RaIn2F8 (space group C2/m)
functional: r2SCAN
NN In–F separation: 2.17 angstrom
NN Ra–F separation: 2.77 angstrom

Lu2Mo2C3 (space group C2/m)
functional: r2SCAN
NN Mo–C separation: 2.03 angstrom
NN Lu–C separation: 2.34 angstrom